When the surface step H$_2$* → 2 H* over the Si-terminated (112) facet of the tetragonal polymorph of WSi$_2$ carrying 12.1 O per nm² (surface cell area 1.24 nm²) is calculated with rev-vdW-DF2 (remark: the barrier may be too high, as the path starts above the reactants' lowest state; the surface itself rearranges; the layer rearranges into a higher form than its reference, and a lower one may exist; may include a further rebuilding of the surface), the H···H distance in the TS, breaking bond is 0.98 angstrom, the transition-state imaginary-mode wavenumber with immobile slab atoms, sign dropped is 633 cm⁻¹, the net QTAIM charge on the adsorbate in the transition state is -0.35 e and the zero-point energy correction to the forward activation energy is -0.01 eV.
When H$_2$(ad) → 2 H(ad) on Ir(211) (EtCp precoverage: 2.2 nm⁻²) (surface cell area 1.82 nm²) is calculated with rev-vdW-DF2 (remark: the saddle is mainly another motion than the bond's breaking), the H···H distance in the TS, breaking bond is 0.78 angstrom, the transition-state imaginary-mode wavenumber with immobile slab atoms, sign dropped is 386 cm⁻¹, the net QTAIM charge on the adsorbate in the transition state is -0.02 e and the zero-point energy correction to the forward activation energy is 0.01 eV.
We ran rev-vdW-DF2 on H$_2$_ads + F_ads -> HF_ads + H_ads on RuAl(110) (mixed Al/Ru-terminated) (remark: DFT didn't follow the whole path; the saddle is mainly another motion than the bond's breaking) and found that its H···H distance in the TS, breaking bond is 1.62 angstrom, its length of the forming H-F bond in the transition state is 0.97 angstrom, its transition-state imaginary-mode wavenumber with immobile slab atoms, sign dropped is 33 cm⁻¹, its net QTAIM charge on the adsorbate in the transition state is -0.36 e and its zero-point energy correction to the forward activation energy is 0.05 eV.
We ran rev-vdW-DF2 on H$_2$* → 2 H* on the (111) facet of Al$_3$Sc, Al/Sc-terminated and precovered with 4.3 N(CH$_3$)$_2$ per nm² (surface cell area 1.16 nm²) and found that its H···H distance in the TS, breaking bond is 1.10 angstrom, its transition-state imaginary-mode wavenumber with immobile slab atoms, sign dropped is 1034 cm⁻¹, its net QTAIM charge on the adsorbate in the transition state is -0.77 e and its zero-point energy correction to the forward activation energy is -0.11 eV.